Compound, Space group, Case, Functional, Remark, ΔEf [eV]
In4Ga3Sb7, I-4m2, "neutral Ga interstitial, 28-atom cell, from the pure elements", SCAN+rVV10, doubtful: it includes the strain energy of another functional's geometry, 1.5
Pd₃CuO₆, R3, "neutral hydrogen in an interstitial position, 40 atoms per supercell, pure elements as reference", HSE06 hybrid DFT, doubtful: it includes the strain energy of another functional's geometry, -0.5
Al₆AsSb₅, Cm, "neutral arsenic-on-aluminum antisite defect (site 5 of 6), 48 atoms per supercell, pure elements as reference", r2SCAN+D4, -, 1.8
In₄Ga₃As₂Sb₅, P1, "neutral arsenic-on-gallium antisite defect (next to 6 Sb), 28 atoms per supercell, pure elements as reference", DFT (PBEsol), -, 0.1
zirconium(I) chloride, -, "neutral chlorine-on-zirconium antisite defect in a sheet, 36-atom cell, Zr-rich growth conditions", SevenNet-l3i5 (machine-learned potential), -, 1.7
Ti3NbC2N2, Cmmm, "neutral Ti vacancy (next to 2 C and 4 N), 32-atom cell, from the pure elements", vdW-DF3-opt1, doubtful: it includes the strain energy of another functional's geometry, 4.5
In₅Al₂P₄Sb₃, Cm, "neutral antimony-on-indium antisite defect (site 1 of 5), 42 atoms per supercell, pure elements as reference", DFT-LDA, doubtful: it includes the strain energy of another functional's geometry, 1.4
Fe₆BGe₂, P-62m, "neutral germanium vacancy, 27 atoms per supercell, pure elements as reference", DFT (PBEsol), -, 2.4
Mo12PtGe3, Pmmm, "neutral Mo vacancy (site 3 of 5), 32-atom cell, from the pure elements", DFT (PBEsol), -, 2.8
Y₂PtSi, Amm2, "neutral platinum vacancy, 24 atoms per supercell, pure elements as reference", r2SCAN+SOC, -, 2.8
Sc₂In₂GaN₅, R3m, "neutral gallium-on-indium antisite defect (site 1 of 2), 30 atoms per supercell, pure elements as reference", DFT-LDA, doubtful: it includes the strain energy of another functional's geometry, -0.4
SrCaMnSe₃, Cmcm, "neutral selenium vacancy (6-fold site), 36 atoms per supercell, pure elements as reference", HSE06 hybrid DFT, not the ground state; doubtful: it includes the strain energy of another functional's geometry, 4.3
ordered Ga₀.₇₅Al₀.₂₅As, Pmm2, "neutral arsenic-on-aluminum antisite defect, 32 atoms per supercell, pure elements as reference", DFT (PBEsol), -, 2.3
ZrSe₂Br₂, C2/m, "neutral interstitial selenium, 30 atoms per supercell, pure elements as reference", HSE06+D3(BJ), doubtful: it includes the strain energy of another functional's geometry, 0.8
TaNb₇As₃P₅, C2, "neutral phosphorus vacancy (site 1 of 3), 32 atoms per supercell, pure elements as reference", HSE06 hybrid DFT, doubtful: it includes the strain energy of another functional's geometry, 4.9
Fe₃Co, Cmmm, "neutral iron vacancy (site 1 of 3), 32-atom cell, Co-rich growth conditions", r2SCAN meta-GGA, -, 2.5
dugganite-type Pb₃Mn₃P₂TeO₁₄, -, "neutral oxygen vacancy (site 1 of 3), 46 atoms per supercell, pure elements as reference", r2SCAN+rVV10, not the ground state; doubtful: it includes the strain energy of another functional's geometry, 4.6
InGa₂P₂As, P3m1, "neutral phosphorus vacancy (site 1 of 4), 36 atoms per supercell, pure elements as reference", r2SCAN+SOC, -, 3.7
Hf₄VC₅, R-3m, "neutral carbon vacancy (site 2 of 3), 30 atoms per supercell, pure elements as reference", MACE-MPA-0 (machine-learned potential), -, -0.1
BaLa₂Se₃, P-3m1, "neutral selenium vacancy (next to 3 Ba and 3 La), 24 atoms per supercell, pure elements as reference", r2SCAN+D4, -, 5.2
La₂Pd₃Zn₄Al, P-4m2, "neutral palladium vacancy (5-fold site), 30 atoms per supercell, pure elements as reference", vdW-DF3-opt2, doubtful: it includes the strain energy of another functional's geometry, 1.6
Nb₂RhAl₃, P6₃/mmc, "neutral rhodium vacancy, 36 atoms per supercell, pure elements as reference", HSE06 hybrid DFT, doubtful: it includes the strain energy of another functional's geometry, 3.5
InB3N4, P3m1, "neutral B vacancy (site 2 of 3), 32-atom cell, from the pure elements", r2SCAN meta-GGA, -, 6.5
Zr5Ge4, P63/mcm, "neutral Ge vacancy (8-fold site), 36-atom cell, Zr-rich", DFT (PBEsol), -, -0.8